the gas-phase ligand exchange Ti(CH3)Cl3 + SiCl4 → TiCl4 + SiCl3CH3 by r2SCAN-D4//ωB97X-D3(BJ) (remark: not checked against measurements) -> H(TS) − H(separated reactants) at 298 K on the singlet (S = 0) surface 137.9 kJ/mol
gas-phase reaction CH3CH2NH2 → C2H4 + NH3 by rev-vdW-DF2//PBE0-D3(BJ) (remark: the same calculation in ωB97M-V missed its lab check on main-group barriers) -> enthalpy of activation at 298 K for a single step 251.6 kJ/mol
gas-phase formation of BH3 and CH4 from BH2CH3 and H2 by protonolysis by PW6B95-D3(BJ)//ωB97X-D3(BJ) (remark: the same calculation in ωB97M-V missed its lab check on activation energies) -> H(TS) − H(separated reactants) at 298 K on the singlet (S = 0) surface 66.0 kJ/mol
SiH2(CH3)(N(CH3)2)(g) + AlH3(g) → SiH3N(CH3)2(g) + AlH2(CH3)(g) by PBE0-D3(BJ)//ωB97X-D3(BJ) (remark: not checked against measurements) -> H(TS) − H(separated reactants) at 298 K on the singlet (S = 0) surface 39.2 kJ/mol
gas-phase formation of Ta(CH3)Cl4 and CH4 from Ta(CH3)2Cl3 and HCl by protonolysis by PBE0-D3(BJ)//ωB97X-D3(BJ) (remark: the same calculation in ωB97M-V missed its lab check on activation energies) -> H(TS) − H(separated reactants) at 298 K on the singlet (S = 0) surface 20.0 kJ/mol
gas-phase insertion reaction of SiCl2 with Nb(CH3)3Cl2 giving Nb(SiCl2CH3)(CH3)2Cl2 by r2SCAN-D4//ωB97X-D3(BJ) (remark: the same calculation in ωB97M-V missed its lab check on activation energies; a lower saddle may exist) -> H(TS) − H(separated reactants) at 298 K on the singlet (S = 0) surface 15.2 kJ/mol
gas-phase insertion reaction of GeH2 with SiCl4 giving GeH2ClSiCl3 by r2SCAN-D4//ωB97X-D3(BJ) (remark: the same calculation in ωB97M-V missed its lab check on activation energies) -> H(TS) − H(separated reactants) at 298 K on the singlet (S = 0) surface -7.5 kJ/mol
gas-phase abstraction by NH2 from Cu(iPr-amd), giving Cu(CH3CH(CH3)NC(CH3)NC(CH3)CH3) and NH3, iPr-amd: N,N'-diisopropylacetamidinate by ωB97M-V//ωB97X-D3(BJ) (remark: this method missed its lab check on activation energies; the saddle lies below the separated products) -> ΔH‡ (298 K, doublet path, vs. separated reactants) -113.3 kJ/mol